{"compound": "amorphous In-Ga-Zn oxide (In:Ga:Zn = 3:1:1)", "system": "O atom (bonded to 2 In and 2 Ga; 1.59 Å from the defect) at an O vacancy (charge +2; the missing O was bonded to 2 In and 1 Ga; nearest metals Ga at 1.7 Å, In at 2.1 Å, In at 2.3 Å, In at 3.2 Å and Ga at 3.3 Å)", "method": "r²SCAN", "remark": "not checked against measurements; a learned potential made the glass; without the cell's charged background, about 0.2 eV higher per unit of positive charge; with the core hole its sign may differ", "O 1s binding energy shift without final-state effects, relative to the O average in the defect-free film [eV]": 0.99, "O 1s binding energy shift in the initial-state approximation, relative to the same atom without the defect [eV]": 0.29}
{"compound": "interstitial Ti in amorphous HfSiO4", "system": "q = +3, mean over supercells", "method": "r²SCAN", "remark": "a learned potential made the glass", "Bader charge of Ti at the migration saddle point [e]": 1.99, "M_tot (migration transition state) [μ_B]": 1, "shortest interatomic distance to Ti at the migration transition state [Å]": 1.84, "strain energy of the amorphous host at the migration saddle point [eV]": 5.69}
{"compound": "amorphous In-Zn-O with In:Zn = 2:1", "system": "O atom (neighbours In at 2.21 Å (which has 4 O), Zn at 2.22 Å (5 O), In at 2.33 Å (6 O), In at 2.33 Å (5 O); 2.26 Å from the defect) at an O vacancy with one H 3.1 Å away (charge 0; as H on metal; the missing O was bonded to 3 In and 1 Zn; the metals nearest to the vacant site are In at 1.8 Å, In at 2.2 Å, In at 2.2 Å, In at 3.4 Å and In at 3.5 Å)", "method": "r²SCAN", "remark": "not checked against measurements; a learned potential made the glass; the structure isn't a minimum in HSE06; this form is never the stable one in HSE06", "¹⁷O a_iso [MHz]": -53.8, "¹⁷O hyperfine tensor eigenvalue closest to zero [MHz]": -40.5, "intermediate-magnitude ¹⁷O A-tensor principal component [MHz]": -41.1, "¹⁷O hyperfine principal value (largest in magnitude) [MHz]": -79.8}
{"compound": "zinc-blende GaAs", "space_group": "F-43m", "system": "Ga on As's site next to Ga on As's site, charge -2, atom: As with 4 Ga at 2.40 to 2.46 Å, 3.9 Å from the defect", "method": "PBEsol ΔSCF on r²SCAN geometries", "remark": "such values missed their lab check; one k-point can split like atoms by about 0.3 eV", "binding-energy shift of the As 3d photoemission peak from its position in the defect-free material [eV]": -0.66}
{"compound": "interstitial H in amorphous In-Sn-Zn oxide (In:Sn:Zn = 4:1:1)", "system": "charge -1, as a hydroxyl whose O is bonded to In at 2.23 Å, In at 2.24 Å, In at 2.57 Å, with the next O 2.46 Å from H", "method": "r²SCAN", "remark": "a learned potential made the glass; this method's wavenumbers just missed their lab check", "ω(O-H), harmonic stretch [cm⁻¹]": 3706, "O–H bond length [Å]": 0.968, "QTAIM charge of H [e]": 0.55}
{"compound": "gaseous SbCl2(NEtMe)", "system": "name: dichloro(ethylmethylamido)antimony", "method": "r²SCAN-D4//ωB97X-D3(BJ)", "remark": "not checked against measurements", "vertical ionisation energy (VIE) [eV]": 8.41, "electron affinity E(optimized neutral) − E(optimized anion) [eV]": 1.53, "anion vertical electron detachment energy (VEDE) [eV]": 2.71}
{"compound": "amorphous InGaZnO4 with 6.9 OH per nm²", "system": "loss peak (mostly the O-H stretch of OH bonded to Ga) in the infrared difference spectrum (after less before, reacting groups only, field normal to the surface, 20 cm-1 line width) of the step O-ZrCl3* + H2O → O-ZrCl2(OH)* + HCl (earlier: ZrCl4 binds at O-H and loses Cl as HCl), 1.2 nm² cell", "method": "r²SCAN+rVV10", "remark": "not checked against measurements; one small patch, and a learned potential made the glass; other bonds also changed, which the equation doesn't show; the product may have lower forms", "IR band strength lost per cell, taken as that of one line with the same peak amplitude [km/mol]": 9.4}
{"compound": "monoclinic hafnium(IV) oxide", "system": "Si–Cu complex (Si_Hf–Cu_i), charge +2, spin 1/2, about C1 symmetry, nucleus: Hf with 7 O at 2.04 to 2.26 Å, 3.97 Å from the atom with the most spin", "method": "HSE06", "site spin magnetisation (Voronoi-cell integration) [electrons]": 0.003, "d-projected spin magnetization within the atom's PAW sphere [electrons]": 0.002}
{"compound": "(101) face of α-cristobalite (SiO2) bearing 4.9 single silanols (≡Si–OH) per square nanometre", "system": "reaction O-WF5* + tBuOH → O-WF4(OtBu)* + HF (co-reactant's ligand exchange; following O-H* + WF6 → O-WF5* + HF; the grafted W is bonded to one O of the surface), computational cell spanning 1.63 nm^2", "method": "HSE06-D3(BJ)//r²SCAN+rVV10", "remark": "not checked against measurements", "E_ads before reaction (negative = bound) [eV]": -1.01, "ΔE from infinitely separated reactants to infinitely separated products [eV]": -0.59, "relative energy of the adsorbed product state before desorption (separated reactants = 0) [eV]": -0.62, "energy required to desorb the gaseous product [eV]": 0.03}
{"compound": "hafnium(IV) silicate", "space_group": "I41/amd", "system": "B–La complex (B_Si–La_Hf), lowest-energy configuration for each charge state", "method": "HSE06", "remark": "the supercell may bias an open shell's anisotropy; not checked against measurements", "(0/-1) charge transition level above the VBM at -1.5% hydrostatic volume change [eV]": 1.584, "(0/-1) charge transition level above the VBM at +1.5% hydrostatic volume change [eV]": 1.650, "(0/-1) charge transition level above the VBM at -2% biaxial strain in the (001) plane [eV]": 1.692, "(0/-1) charge transition level above the VBM at +2% biaxial strain in the (001) plane [eV]": 1.626, "(0/-1) charge transition level above the VBM at -1% strain under uniaxial stress along [100], most favorable defect orientation [eV]": 1.628, "(0/-1) charge transition level above the VBM at +1% strain under uniaxial stress along [100], most favorable defect orientation [eV]": 1.604}
{"compound": "the reaction Ir(CH2CHCH2)3* → Ir(CH2CHCH2)2(CH2CHCH)* + H* on Ir(211) precovered with 7.7 O per nm²", "system": "1.82 nm² cell", "method": "harmonic transition-state theory on r²SCAN+rVV10//rev-vdW-DF2", "remark": "the same calculation in rev-vdW-DF2 missed its lab check on clean surfaces' barriers; may be too fast, as any rise to the separated fragments isn't counted", "log10 k_fwd (s⁻¹) at 200 °C": 10.3, "log10 k_fwd (s⁻¹) at 300 °C": 10.5, "log10 k_fwd (s⁻¹) at 400 °C": 10.7, "log10 of the reactive sticking probability at 300 °C, assuming no blocking by the layer": 0.0}
{"compound": "hydroxylated α-Al2O3(0001) slab carrying 15.3 bridging OH groups per square nanometer of surface", "system": "C atom (in a molecule with no bond to the surface; bonded to N and 3 C; one of 2 alike) of intact adsorbed SiH2(NHtBu)2, 0.73 nm⁻² coverage", "method": "PBEsol ΔSCF on r²SCAN+rVV10 geometries", "remark": "not checked against measurements", "core-level C 1s binding-energy shift (relative to C bonded to N and 3 C in gaseous SiH2(NHtBu)2) [eV]": -0.80}